DFT results

NbAl₃ (I4/mmm), one He atom captured by the Al monovacancy, the lowest of the inequivalent Al sites, He next to 4 Nb and 8 Al, including the vacancy's formation, He taken from He gas, removed Al referred to the pure element / r²SCAN (remark: not checked against measurements) / dissolution energy neglecting zero-point vibrations: 3.93 eV / zero-point-corrected energy of solution ΔE_sol: 4.00 eV
MoN (Pnma), bismuth-on-nitrogen substitution (Bi_{N}), rich limits set by the pure elements or spontaneous vacancies, ignoring other compounds / r²SCAN (remark: not checked against measurements; the perfect host can distort, which makes this less sure) / Bi impurity formation energy in the Mo-rich limit, referenced to bulk Bi: 10.26 eV / Bi impurity formation energy in the N-rich limit, referenced to bulk Bi: 11.29 eV
interstitial Ir in amorphous MgSiO₃, charge 0, mean over cells' lowest sites / HSE06 on r²SCAN geometries (remark: not checked against measurements; a learned potential made the glass; the glass settled further in some cells) / solution energy relative to an isolated Ir atom: -2.61 eV
Ni₂Si (Pnma), beryllium interstitial (Beᵢ) / RPBE on r²SCAN geometries (remark: not checked against measurements) / E_sol(Be) vs. bulk Be: 1.96 eV
TiAlN2 (I41/amd), Rh on Al's site, an ordered alloy / optB86b-vdW on r²SCAN geometries (remark: not checked against measurements) / defect formation energy of dissolved Rh, chemical potentials fixed by bulk Rh and bulk Al: 4.41 eV
TaN (P6̄m2), antimony-on-tantalum substitution (Sb_{Ta}) / r²SCAN (remark: not checked against measurements) / defect formation energy of dissolved Sb, chemical potentials fixed by bulk Sb and bulk Ta: 6.11 eV
RuTi (Pm3̄m), tantalum-on-titanium substitution (Ta_{Ti}), rich limits set by the pure elements or spontaneous vacancies, ignoring other compounds / PBEsol on r²SCAN geometries (remark: not checked against measurements) / Ta impurity formation energy in the Ru-rich limit, referenced to bulk Ta: -0.87 eV / Ta impurity formation energy in the Ti-rich limit, referenced to bulk Ta: 0.64 eV
V₂AlC (P6₃/mmc), tantalum-on-vanadium substitution (Ta_{V}) / optB86b-vdW on r²SCAN geometries (remark: not checked against measurements) / defect formation energy of dissolved Ta, chemical potentials fixed by bulk Ta and bulk V: 0.24 eV
ZrSi₂ (Cmcm), gold-on-silicon substitution (Au_{Si}), the lowest of the inequivalent sites / optB86b-vdW on r²SCAN geometries (remark: not checked against measurements) / defect formation energy of dissolved Au, chemical potentials fixed by bulk Au and bulk Si: -0.11 eV
interstitial Pt in amorphous InGaZnO₄, charge +2, Fermi level at mid-gap, mean over cells' lowest sites / HSE06 on r²SCAN geometries (remark: not checked against measurements; a learned potential made the glass) / solution energy relative to an isolated Pt atom: -5.21 eV
Y₂Si₂O₇ with an amorphous structure, one H2O molecule, at one cell's lowest site, centred 2.19 Å from the nearest atom of the undisturbed glass, closest contact H to O 1.23 Å / r²SCAN+rVV10 (remark: not checked against measurements; a learned potential made the glass; for the intact gas, which may also react with the glass) / insertion energy (from the gas phase, negative when bound): -1.42 eV / zero-point vibrational energy (ZPVE) correction to the solution energy: 0.07 eV
Hf (P63/mmc), interstitial Rh / r²SCAN (remark: not checked against measurements) / E_sol(Rh) vs. bulk Rh: 1.11 eV
Ti₂AlN (P6₃/mmc), gold interstitial (Auᵢ) / r²SCAN (remark: not checked against measurements) / E_sol(Au) vs. bulk Au: 1.46 eV